Simulation summary

r2SCAN ΔSCF on r2SCAN+rVV10 geometries run on pristine molybdenum (110) substrate, O atom (bonded to C and Si) of intact adsorbed (3-aminopropyl)triethoxysilane, areal coverage of 0.65 per square nanometer (remark: its lab check passed, but had no case like this; the hole is probably overscreened in this small cell; a charge-transfer final state, so the main line may lie higher) finished: core-level O 1s binding energy (from the Fermi level, calibrated to one measured line) = 533.02 eV
CCSD(T)//ωB97X-D3(BJ) run on gas-phase dissociative ionization e⁻ + GaH2(NMe2) → GaH2 + NMe2⁺ (rearranged) + 2 e⁻ (remark: not checked against measurements) finished: thermochemical threshold energy at 0 K = 9.30 eV
r2SCAN with semicore states run on amorphous Ga-Zn oxide (Ga:Zn = 1:5), Zn atom (bonded to 4 O at 1.94 to 2.02 Å) (the higher in coupling of 2 such), defect-free, quenched sample 6 (remark: such values missed their lab check; a learned potential made the glass) finished: quadrupole coupling C_Q of ⁶⁷Zn = 13.4 MHz
RPBE-D3//r2SCAN+rVV10 run on CO/α-quartz SiO2(10-10) with 7.6 vicinal Si–OH groups per nm², molecular adsorption, coverage 0.76 nm⁻² (remark: the same calculation in r2SCAN+rVV10 missed its lab check) finished: adsorption energy (negative if bound) = -0.16 eV
RPBE//r2SCAN+rVV10 run on initially bare InP(110), after adsorbing 12.2 Br per nm², reaction 1/2 Br2(g) → Br(surface), 1.47 nm² cell (remark: r2SCAN+rVV10 missed its lab check on metals; a rebuilt layer, which a real surface needn't reach) finished: mean reaction energy (from zero up to this coverage) = -0.96 eV, mean reaction energy (from 10.9 per nm² up to this coverage) = -0.71 eV
harmonic transition-state theory on RPBE//rev-vdW-DF2 run on reaction Al(C2H5)2(Cp)* → Al(C2H5)(Cp)* + C2H5* on Al/Ru-terminated RuAl(110) (remark: an adsorbate's ring lies on the surface, and has nearly left its metal) finished: log10 of the forward rate constant in s⁻¹ (200 °C) = 13.0, log10 of the forward rate constant in s⁻¹ (300 °C) = 13.1, log10 of the forward rate constant in s⁻¹ (400 °C) = 13.1, log10 of the backward rate constant in s⁻¹ (300 °C, per site at unit coverages) = 9.2
r2SCAN on HSE06 geometries run on 4H-SiC, Pd_Si center, 4H polytype, charge -1, spin 3/2, on the hexagonal site of Si, about C3v symmetry, nucleus: C with 3 Si at 1.83 to 1.84 Å and 1 Pd at 2.09 Å, 2.09 Å from the atom with the most spin (remark: in a test radical the isotropic part was over 25% off the all-electron value) finished: isotropic ¹³C hyperfine coupling a = 21.8 MHz, axial ¹³C hyperfine coupling b (A∥ = a + 2b) = 8.09 MHz
transition-state theory on PBEsol with r2SCAN+rVV10's prefactor run on lone Mn ad-atom on Pt(111) (remark: the same calculation in r2SCAN+rVV10 missed its lab check on barriers) finished: rate per path of hopping in the easiest direction (25 °C) = 5.6e+09 s⁻¹, rate per path of hopping in the easiest direction (100 °C) = 1.9e+10 s⁻¹, rate per path of hopping in the easiest direction (250 °C) = 7.8e+10 s⁻¹
r2SCAN meta-GGA run on alpha-SnO [P4/nmm], In on Sn's site next to a vacancy of O, charge +1, atom: Sn with 3 O at 2.14 to 2.17 Å, 2.3 Å from the defect finished: Bader charge of Sn (ground state) = 1.25 e, change in the Bader charge of Sn (from the perfect crystal) = -0.07 e
r2SCAN+rVV10 run on Si(110), with one H on each top Si atom, etch step (*Si)(*SiH)2Si• + Cl2(g) → (*Si)(*SiH)2SiCl + Cl(g) (the dangling bond taking Cl from Cl2), 1.25 nm² cell (remark: its k-points omit Γ, so the gap may be too wide) finished: highest occupied level of the slab (before the step, relative to vacuum) = -5.07 eV, lowest unoccupied level of the slab (before the step, relative to vacuum) = -3.87 eV
r2SCAN with semicore states run on amorphous Ga2O3, O atom (bonded to 3 Ga at 1.86 to 1.90 Å) (the highest in coupling of 4 such), defect-free, quenched sample 7 (remark: such values missed their lab check; a learned potential made the glass) finished: quadrupole coupling C_Q of ¹⁷O = 6.77 MHz
RPBE//rev-vdW-DF2 run on reaction SiH3Cl* → SiH2Cl* + H* on Si-terminated MnP-type RhSi(011) (axes b < a < c) precovered with 4.4 CH2CHCH2 per nm², A = 1.58 nm² (remark: not checked against measurements; an adsorbed state may be short-lived; the layer rearranges into a higher form than its reference, and a lower one may exist) finished: reaction energy (each species adsorbed separately) = 0.03 eV
DFT-LDA run on monolayer ZrOI2 in the NbOI2 structure, structure relaxed starting from a polar configuration (remark: not checked against measurements; it has no polar well) finished: calculated band gap = 0.82 eV
r2SCAN+rVV10 with HSE06 band edges run on 2H-MoSe2 [P6_3/mmc, hexagonal], Au_i center (remark: a lower state may be missing; spin-orbit coupling matters here, and is left out; less sure for a partly filled d or f shell) finished: transition level above valence band (+1/0) = 1.04 eV, transition level below conduction band (+1/0) = 0.35 eV
r2SCAN with half a core hole run on amorphous indium gallium zinc oxide with an atomic ratio of In:Ga:Zn = 1:1:2, O atom (neighbours Ga at 1.86 Å (which has 4 O), Zn at 1.97 Å (4 O), In at 2.15 Å (5 O), Zn at 2.31 Å (5 O)), non-defective cell, melt-quench realization 5, spectrum broadened by 1 eV, photon energies calibrated using the experimental ZnO peak (remark: such values missed their lab check; a learned potential made the glass) finished: onset of the O K-edge absorption (where the cross-section reaches 0.25 Mb) = 532.07 eV, centroid of the O K-edge absorption (over 528 to 548 eV) = 538.92 eV, peak energy of the O K-edge absorption (1st of 2 peaks) = 534.5 eV, peak energy of the O K-edge absorption (2nd of 2 peaks) = 537.2 eV
HSE06 hybrid DFT run on MgO [Fm-3m], Al on Mg's site next to a vacancy of Mg, charge +1, spin 1, about C2v symmetry, nucleus: O with 5 Mg at 2.02 to 2.06 Å, 3.05 Å from the atom with the most spin, mean of 2 alike finished: principal ¹⁷O hyperfine value (smallest in size) = 1.87 MHz, principal ¹⁷O hyperfine value (middle in size) = -3.15 MHz, principal ¹⁷O hyperfine value (largest in size) = -8.51 MHz, core-polarization part of the isotropic ¹⁷O hyperfine coupling = 4.14 MHz
harmonic transition-state theory on optB88-vdW//rev-vdW-DF2 run on reaction Ir(C2H4)2(acac)* → Ir(C2H4)2* + acac* on Ir(211) precovered with 7.7 NH per nm², 1.82 nm² cell, acac: acetylacetonate (remark: the same calculation in rev-vdW-DF2 missed its lab check on clean surfaces' barriers; the barrier may be far too high, as the path may not begin at the reactant's lowest pose; DFT didn't follow the whole path; may be too fast, as any rise to the separated fragments isn't counted) finished: log10 of the forward rate constant in s⁻¹ (200 °C) = -1.4, log10 of the forward rate constant in s⁻¹ (300 °C) = 0.8, log10 of the forward rate constant in s⁻¹ (400 °C) = 2.3, log10 of the reaction probability per collision from the gas (300 °C, if the layer doesn't block it) = -3.6
PBEsol with a finer k-mesh on r2SCAN+rVV10 geometries run on wurtzite-phase Al0.67Sc0.33N(0001) layer between two molybdenum (110) contacts held at the same potential, 8 cation planes thick, ordered alloy with zigzag chains of the rarer cation, bcc Mo strained to fit the film, single domain, with In in place of all the outermost cations at its top interface, polarized away from the top interface (remark: the same calculation in HSE06 missed its lab check; an interface reacted) finished: electron barrier (interface that the polarization points away from) = 1.19 eV, electron barrier (interface that the polarization points toward) = 1.09 eV, hole barrier (interface that the polarization points away from) = 1.52 eV, hole barrier (interface that the polarization points toward) = 1.62 eV
PW6B95-D3(BJ)//ωB97X-D3(BJ) run on gas-phase reaction between Ta(CH3O)5 and atomic O yielding Ta(CH3O)4(HCHO) and OH by abstraction (remark: the same calculation in ωB97M-V missed its lab check on activation energies; the saddle lies below the separated products) finished: activation enthalpy at 298 K (from separated reactants, triplet path) = -59.8 kJ/mol
ωB97M-V/SMD//B3LYP-D4 with no outer waters run on [Ce(C2O4)2(OH)(H2O)2]2− in water, distorted capped trigonal prismatic, doublet, ligand bound by 4 carboxyl O; ligand, in any protonation state: oxalate finished: HOMO energy = -8.107 eV, LUMO energy (may be a diffuse state) = 0.628 eV, continuum solvation energy = -865.7 kJ/mol, dipole moment (about the center of mass) = 22.89 D
r2SCAN with semicore states run on amorphous indium gallium zinc oxide with an atomic ratio of In:Ga:Zn = 2:1:2, O atom (bonded to 1 In, 1 Ga and 1 Zn at 1.82 to 2.12 Å), defect-free, melt-quenched sample 7 (remark: such values missed their lab check; a learned potential made the glass) finished: quadrupole coupling C_Q of ¹⁷O = 5.30 MHz
r2SCAN+rVV10//rev-vdW-DF2 run on splitting of surface-bound SiH2Cl2 into adsorbed SiH2Cl and one chlorine adatom on the silicon-terminated (10-12) face of NbSi2 precovered with 16.9 niobium atoms per square nanometer, A = 1.53 nm² (remark: the same calculation in rev-vdW-DF2 missed its lab check on clean surfaces' barriers; the layer has a lower arrangement that the search missed; the surface itself rearranges; the layer is metastable; the clean surface's value is doubtful; further bonds break past the saddle) finished: energy of the transition state less that on the clean surface, both relative to the gas = -2.77 eV
HSE06 hybrid DFT run on Ga dangling bond with three N back-bonds and added SH near the SiO2 interface on the polar faces of GaN, depth 0.6 Å in the GaN, Ga-polar (0001) face against SiO2, interface 1 (remark: one site in one model; a metastable level; a lower structure may be missing; the passivant also bonds to other atoms; a nearby site is lower; a lower state of another sort isn't counted; its depth differs with its charge; this method missed its lab check) finished: transition level above valence band of GaN (+2/+1) = 1.02 eV, transition level above valence band of GaN (+1/0) = 0.21 eV
HISS run on N on As's site with added H near the interface of Al2O3 on As-terminated In0.5Ga0.5As(001), 3.8 Å inside the In0.5Ga0.5As from interface 1, where its top As-terminated (001) surface meets Al2O3 (remark: one site in one model; not checked against measurements) finished: passivation reaction energy (negative if exothermic) exchanging atoms with H2 molecules (Fermi level at mid-gap of In0.5Ga0.5As) = -0.92 eV
HSE06 on r2SCAN geometries run on Al-doped wurtzite CdSe (P6₃mc) with 6.25% of the Cd sites replaced by Al (1.1×10²¹ cm⁻³), without spin-orbit coupling, r2SCAN+rVV10 cell size and shape kept as before doping, periodically spaced neutral dopants (remark: not checked against measurements) finished: shift of the valence band edge on doping (aligned at the host's cores) = -0.080 eV, spectral weight kept by the valence band edge = 86 %, share of the valence band edge on Al = 0.1 %, shift of the conduction band edge on doping (aligned at the host's cores) = -0.228 eV, spectral weight kept by the conduction band edge = 96 %, share of the conduction band edge on Al = 4.3 %
HISS run on C [Fd-3m], B on C's site next to a vacancy of C, net spin 1 μB at charge 0 and 2 μB at charge -1 (remark: this method missed its lab check) finished: transition level above valence band (0/-1) = 2.14 eV, transition level below conduction band (0/-1) = 3.87 eV
DLPNO-CCSD(T)/CBS//B3LYP-D4 plus ωB97M-V/SMD solvation run on attack of aqueous HF on SiH(SiH3)F–H (molecular model of Si) with Si–H bond rupture, with 3 extra explicit water molecules and 1 M etchant, via an associative route (remark: this method missed its lab check; the change with temperature is unreliable) finished: log10 of the Eyring rate per bond in s⁻¹ (80 °C, 1 mol/L of etchant) = 1.7
r2SCAN+rVV10//rev-vdW-DF2 run on HCOOH adsorbed on Ru(0001) with a precoverage of 2.9 CH2CHCH2 nm⁻², A = 1.02 nm² (remark: the same calculation in rev-vdW-DF2 missed its lab check on clean surfaces) finished: adsorption energy (negative if bound) = -0.97 eV, change in adsorption energy from the clean surface (positive if weaker) = 0.05 eV
transition-state theory on CCSD(T)//PBE0-D3(BJ) run on gas-phase reaction Mg(Me-amd)2 + H2O → Mg(OH)(Me-amd) + HMe-amd, Me-amd: N,N'-dimethylacetamidinato (remark: not checked against measurements; the saddle lies below the separated products; the reactants first form a complex; the barrier from the reactants' complex may be much higher) finished: log10 of the rate per molecule in s⁻¹ under 100 Pa of the co-reactant (200 °C) = 4.1, log10 of the rate per molecule in s⁻¹ under 100 Pa of the co-reactant (300 °C) = 5.2, log10 of the rate per molecule in s⁻¹ under 100 Pa of the co-reactant (400 °C) = 5.6
ωB97X-D3(BJ) run on gas-phase abstraction Ir(acac)3 + H → Ir(CH3C(O)CHC(CH2)O)(acac)2 + H2, acac: acetylacetonate finished: Hirshfeld charge on the Ir in the first product = 0.37 e, H-H distance (new bond in the second product) = 0.76 Å, H-H Mayer bond order (new bond in the second product) = 1.00
ωB97M-V//ωB97X-D3(BJ) run on gas-phase dissociative ionization e⁻ + Ti(C5Me5)H3 → TiH3⁺ (rearranged) + C5Me5 + 2 e⁻ (remark: not checked against measurements) finished: thermochemical threshold energy at 0 K = 10.86 eV
DD-r2SCAN run on zinc-blende Si0.5Ge0.5, V_Ge–V_Ge pair, ordered alloy, total magnetic moment 0 μB for q = 0 and 1 μB for q = -1 (remark: the same atoms are lower as another defect; the spin is unsure; may be a broken-symmetry spin state; from an extrapolated curve; such barriers missed their lab check, and real ones can be far lower) finished: classical capture barrier from the configuration-coordinate curves (hole capture at charge -1) = 0.20 eV